DFT results

* LaRuZnB2 (I-4m2): PBEsol enthalpy of formation -0.15 eV atom⁻¹
* tetragonal SrW2Si2C (P4/mmm): PBEsol (remark: without LO-TO splitting) highest phonon wavenumber at q = 0 (without LO–TO splitting) 644 cm^-1
* InGa3PBi3 (P3m1): PET-OMAD-S (machine-learned potential) C44 15.47 GPa, Voigt-Reuss-Hill Poisson ratio ν_VRH 0.338, polycrystalline longitudinal elastic wave velocity v_l 3.026 km s⁻¹, polycrystalline transverse sound velocity 1.496 km s⁻¹, θ_D from elastic constants 160.9 K
* tetragonal BaAgGa (P4/nmm): WC density of states within about 0.2 eV of the Fermi energy 0.685 states/eV per atom
* rhombohedral Rb4ZnP2 (R-3m): PBEsol C13 7.31 GPa, C33 39.24 GPa, C44 4.64 GPa, Voigt-Reuss-Hill Poisson ratio ν_VRH 0.297, polycrystalline longitudinal elastic wave velocity v_l 2.969 km s⁻¹, polycrystalline transverse sound velocity 1.595 km s⁻¹
* tetragonal CaIrSn (P4/nmm), (001) plane strained biaxially by +3%: PBEsol density of states within about 0.2 eV of the Fermi energy 0.559 states/eV per atom, strain energy per atom 19.63 meV atom⁻¹, direction-averaged in-plane stress σ_ip (positive for tension) 4.348 GPa
* PbSi7C8 (R3m): r²SCAN lowest optical phonon frequency at Γ (imaginary shown as negative) 61.72 cm^-1, average lattice thermal conductivity at room temperature 131.6 W/mK, κ_lat ⊥ c at room temperature 182.2 W/mK, c-axis phonon thermal conductivity κ_ph at room temperature 30.47 W/mK, isotopically pure lattice thermal conductivity κ_pure at room temperature, averaged over x, y and z 144.2 W/mK
* rhombohedral BaTe (R3m): SCAN+rVV10 calculated minimum direct band gap 2.375 eV
* trigonal La2PdAl6 (P-3m1): PET-MAD-S 1.6 (machine-learned potential) (remark: without LO-TO splitting) highest phonon wavenumber at q = 0 (without LO–TO splitting) 278 cm^-1
* hexagonal KInO2 (P6_3/mmc), (11-20) biaxial strain, ε_∥ = +2%, ε_⊥ = 0: PBEsol strain energy per atom 7.452 meV atom⁻¹, direction-averaged in-plane stress σ_ip (positive for tension) 3.953 GPa
* InGa3P3As (P3m1): BEEF-vdW calculated minimum direct band gap 0.523 eV
* Sr2MgAl (P4mm): HSE06 ⟨v_F⟩ 4.745 10⁵ m/s
* tetragonal AgInGeTe4 (I-4): PET-OMat-S (machine-learned potential) Hill-averaged shear modulus G_H 10.39 GPa, E_Hill 26.74 GPa, C11 31.26 GPa, C12 11.89 GPa, C13 18.55 GPa, C33 29.02 GPa
* cubic ZrAgCuSn (F-43m): rev-vdW-DF2 (remark: doubtful: it includes the strain energy of another functional's geometry) enthalpy of formation -0.09 eV atom⁻¹
* orthorhombic Zn6STe5 (C222): r²SCAN lowest optical phonon frequency at Γ (imaginary shown as negative) 54.17 cm^-1, average lattice thermal conductivity at room temperature 9.354 W/mK, isotopically pure lattice thermal conductivity κ_pure at room temperature, averaged over x, y and z 9.678 W/mK
* Ta4NbW (C2/m), +1.6% biaxial strain in the (010) plane: r²SCAN+D3(BJ) calculated band gap E_g 0.00 eV
* cubic MgRhPdZn (F-43m): RPA@r²SCAN enthalpy of formation -0.60 eV atom⁻¹
* tetragonal ordered SrGe0.5Si0.5N2 (I-4), using the Ca2GeSiN4 cell parameters: BLYP+D3(BJ) calculated band gap E_g 3.77 eV
* trigonal ordered Hf0.5Ti0.5S0.25Se1.75 (P3m1), (0001) plane strained biaxially by -1%: r²SCAN+D3(BJ) lowest optical phonon frequency at Γ (imaginary shown as negative) 16.81 cm^-1
* cubic Ba2AgSb (Fm-3m): PBEsol lowest optical phonon frequency at Γ (imaginary shown as negative) 56.63 cm^-1, average lattice thermal conductivity at room temperature 1.019 W/mK, isotopically pure lattice thermal conductivity κ_pure at room temperature, averaged over x, y and z 1.021 W/mK
* orthorhombic CoPtMn (Imm2): PBEsol (remark: doubtful; without LO-TO splitting) highest phonon wavenumber at q = 0 (without LO–TO splitting) 244 cm^-1
* orthorhombic ordered Mg0.5Cd0.5S0.75Te0.25 (Cmmm): PBEsol density of states within about 0.2 eV of the Fermi energy 0.097 states/eV per atom, Hill-averaged shear modulus G_H 36.79 GPa, E_Hill 94.35 GPa, Voigt-Reuss-Hill Poisson ratio ν_VRH 0.282, polycrystalline longitudinal elastic wave velocity v_l 4.935 km s⁻¹, polycrystalline transverse sound velocity 2.717 km s⁻¹
* Na2CsNbO4 (I-42m), -3% biaxial strain in the (001) plane: BLYP+D3(BJ) (remark: without LO-TO splitting) highest phonon wavenumber at q = 0 (without LO–TO splitting) 799 cm^-1
* MoRuNi2 (Pmm2): MACE-MPA-0 (machine-learned potential) Hill-averaged shear modulus G_H 74.36 GPa, E_Hill 201.4 GPa, Voigt-Reuss-Hill Poisson ratio ν_VRH 0.354, polycrystalline longitudinal elastic wave velocity v_l 5.670 km s⁻¹, polycrystalline transverse sound velocity 2.695 km s⁻¹, θ_D from elastic constants 386.4 K